According to r2SCAN, aluminum-site carbon next to the oxygen vacancy (C_Al–V_O) in α-Al₂O₃ [R3̄c] (charge +1, C1 symmetry, atom: the defect's C, with 2 O as neighbours) has an O–C–O bond angle of 113 degrees.